First-principles data

| Formula | Space group | Case | Method | Remark | Result |
|---|---|---|---|---|---|
| cuprite (cuprous oxide) | - | Cl–Cl defect pair (Cl_O–Cl_O), most favourable atomic arrangement for each defect charge | r²SCAN | the supercell may bias an open shell's anisotropy; not checked against measurements | minimum dE_f/dε over defect orientations for biaxial tensile strain in the (001) plane, q = +1, E_F at the VBM -21 meV/%; max. slope of formation energy vs. (001) biaxial tensile strain across orientational variants of the defect, q = +1, E_F = VBM -13 meV/%; lowest slope of formation energy vs. tensile strain among defect orientations, uniaxial stress along [110], charge +1, Fermi level at the valence band maximum -58 meV/%; upper limit over orientations of the formation energy vs. tensile strain slope, uniaxial stress along [110], charge +1, Fermi energy at the valence band edge 49 meV/% |
| alpha-alumina | R-3c, #167 | Hf–La defect pair (Hf_Al–La_Al), most favourable atomic arrangement for each defect charge | DD-r2SCAN | the supercell may bias an open shell's anisotropy; not checked against measurements | strain derivative of the formation energy in charge state 0 under tensile biaxial strain in the (001) plane -1075 meV/%; dE_f/dε (uniaxial stress ∥ [100], tensile ε > 0, q = 0) -379 meV/% |